| crystal | symmetry | case | method | remark | surface energy γ [J/m²] |
|---|---|---|---|---|---|
| As2Cl | C2/m | (100) surface | r2SCAN+rVV10 | - | 0.21 |
| KNa₂YBr₆ | R3, No. 146 | (022̄1) slab | r2SCAN+rVV10 | perhaps lowered by a distortion | 0.27 |
| B2 ScIr | - | (211) slab | r2SCAN | - | 2.27 |
| Hf₂Co | I4/mcm, No. 140 | (332) slab | r2SCAN | - | 2.17 |
| Zr₂MoIn | Fm3̄m, No. 225 | (331) slab | r2SCAN | - | 1.86 |
| Sr₆BiAl(BO₃)₆ | R3̄, No. 148 | (32̄1̄2) slab | r2SCAN | - | 0.93 |
| ZnBeO2 | I-42d | (102) surface | r2SCAN | - | 1.31 |
| Ca₂AuSi₂ | Immm, No. 71 | (001) slab | r2SCAN | - | 1.01 |
| Ti₂Ge | I4/mcm, No. 140 | (111) slab | r2SCAN | - | 2.08 |
| Li4Fe3GaO8 | R-3m | (01-15) surface | r2SCAN | may be polar | 1.14 |
| Lu₂FeAl₃ | R3̄m, No. 166 | (022̄1) slab | r2SCAN | - | 1.54 |
| CsCrN₂ | Fd3̄m, No. 227 | (110) slab | r2SCAN | - | 0.61 |